Simulation summary

* VCrB2 in Amm2, no. 38, at a pressure of 10 GPa: PBEsol+SOC density of states within about 0.2 eV of the Fermi level 0.536 states/eV per atom
* Sc4AlGaN2 in P-6m2, no. 187: GGA-PBEsol density of states within about 0.2 eV of the Fermi level 0.553 states/eV per atom, shear modulus (Hill average) 79.70 GPa, Young's modulus (Hill average) 193.9 GPa, elastic constant C11 224.4 GPa, elastic constant C12 63.84 GPa, elastic constant C13 55.34 GPa